## BaSr5Mg4 [P4/mmm]
r²SCAN results
magnetic polarization J: 0.004 T
spin polarization at the Fermi level: 4 %

## Mn3IBr7 [Cm]
r2SCAN+U+rVV10 results
magnetic polarization J: 0.48 T
spin polarization at the Fermi level: 100 %

## RbSn2VF8 [P-1]
r2SCAN+U+rVV10 results
magnetic polarization J: 0.12 T

## Cs2MgU3O12 [R-3m]
r²SCAN results
magnetic polarization J: 0.043 T
spin polarization at the Fermi level: -38 %

## TlSr2PuBr8 [P2/m]
r2SCAN+U results
magnetic polarization J: 0.13 T

## Sr3Fe2ZrO9 [P-3m1]
r2SCAN+U results
magnetic polarization J: 0.51 T
spin polarization at the Fermi level: 100 %

## KGdAuSe3 [Cmcm]
r2SCAN+rVV10 results
magnetic polarization J: 0.47 T
spin polarization at the Fermi level: 36 %

## Y2ZrZn6 [P6/mmm]
r²SCAN results
magnetic polarization J: 0.046 T
spin polarization at the Fermi level: -15 %

## Rb2AcF6 [Immm]
r²SCAN results
magnetic polarization J: 0.063 T
spin polarization at the Fermi level: -100 %

## K2MoCl2F4 [C2/m]
r2SCAN+U results
magnetic polarization J: 0.10 T

## Li4MgMnO6 [C2]
r2SCAN+U results
magnetic polarization J: 0.11 T
spin polarization at the Fermi level: 100 %

## Fr2RbCrF6 [Fm-3m]
r2SCAN+U results
magnetic polarization J: 0.18 T

## AgCu2Br6 [C2/c]
r2SCAN+U+rVV10 results
magnetic polarization J: 0.049 T
spin polarization at the Fermi level: -90 %

## CaPaBr6 [C2/m]
r2SCAN+rVV10 results
magnetic polarization J: 0.042 T

## Yb3ScO6 [R-3]
r²SCAN results
magnetic polarization J: 0.26 T

## HfZrCo2 [Fm-3m]
r²SCAN results
magnetic polarization J: 0.35 T
spin polarization at the Fermi level: 56 %